Simulation summary

Q: What does r2SCAN+rVV10 give for a free-standing (112)-oriented anatase TiO2 film (I41/amd, 6 cation layers thick) (1 HF adsorbed on each surface per 29 Å² cell) (remark: not checked against measurements; sensitive to the arrangement of H; the k-mesh can miss a band edge)?
A: The ionization energy averaged over both surfaces is 8.26 eV, the average electron affinity (EA) of the top and bottom surfaces is 5.51 eV and the computed energy band gap (counting any surface states) is 2.74 eV.

Q: What does HSE06 on r2SCAN+rVV10 geometries give for a free-standing (010) film of 2 cation layers cut from polar orthorhombic (Pca21) Hf0.5Zr0.5O2 (polar axis c, Hf and Zr in alternate planes, in-plane lattice relaxed, with areas as cut, bare) (remark: not checked against measurements; the film left that phase as it relaxed, and what it became depends on the search; the k-mesh can miss a band edge)?
A: The ionization energy averaged over both surfaces is 8.41 eV, the average electron affinity (EA) of the top and bottom surfaces is 3.45 eV and the computed energy band gap (counting any surface states) is 4.96 eV.

Task: estimate the HSE06 on r2SCAN+rVV10 geometries result for a slab model of the monoclinic ZrO2 (001) surface (P21/c, free-standing, 6 cation layers) (1 HCl adsorbed on each surface per 27 Å² cell) (remark: this method missed its lab check; sensitive to the arrangement of H; the k-mesh can miss a band edge).
Answer: ionisation energy from the bulk band edge (face with the higher vacuum level) 8.38 eV and depth of the bulk valence band maximum below the lower of the two surface vacuum levels 8.34 eV

Q: What does r2SCAN+rVV10 give for a free-standing (11-20) film of 6 cation layers cut from α (corundum, R-3c) Al2O3 (indexed on a 4.8 × 4.8 × 13.0 Å cell, with 2 × (O replaced by 2 F) on each face per 36 Å² cell) (remark: the same calculation in HSE06 missed its lab check; the k-mesh can miss a band edge)?
A: The IE from the bulk valence band edge (two-face mean) is 9.64 eV.

Task: estimate the r2SCAN+rVV10 result for a substrate-free HfO2 film with a thickness of 8 cation layers, cut parallel to the (101) plane of the polar Pca21 crystal (P ∥ c, 1 × (O → NH) per face, 36 Å² cell) (remark: not checked against measurements; it may have no barrier to the lower form; sensitive to the arrangement of H; only metastable; the k-mesh can miss a band edge).
Answer: ionization potential E_vac − E_VBM at the positively polarized surface 4.37 eV, ionisation potential at the negatively polarised face 6.23 eV, electron affinity of the positive polar surface 1.66 eV, depth of the conduction band minimum below the vacuum level of the negative polar face 3.52 eV and computed energy band gap (counting any surface states) 2.71 eV

Task: estimate the one-shot HSE06 on r2SCAN+rVV10 orbitals and geometries result for a freestanding Ga2O3 membrane with (-201) faces and 6 cation layers, taken from the β polymorph (C2/m) (indexed on a 12.2 × 3.0 × 5.8 Å cell, 2×1 cell, with 2 × (O replaced by NH) on each face per 45 Å² cell) (remark: this method missed its lab check; sensitive to the arrangement of H; the k-mesh can miss a band edge).
Answer: IE from the bulk valence band edge (two-face mean) 7.83 eV

Task: estimate the r2SCAN+rVV10 result for a free-standing (10-10) film of 4 cation layers cut from wurtzite (P63mc) AlN (bare) (remark: not checked against measurements; the k-mesh can miss a band edge).
Answer: ionization energy averaged over both surfaces 5.84 eV, average electron affinity (EA) of the top and bottom surfaces 2.73 eV and computed energy band gap (counting any surface states) 3.12 eV

Q: What does r2SCAN+rVV10 give for a free-standing (100) film of 5 cation layers cut from body-centred tetragonal (P42/mnm) ZnO (bare slab, Miller indices for a 5.5 × 5.5 × 3.3 Å cell) (remark: the same calculation in HSE06 missed its lab check; the k-mesh can miss a band edge)?
A: The IE from the bulk valence band edge (two-face mean) is 6.06 eV.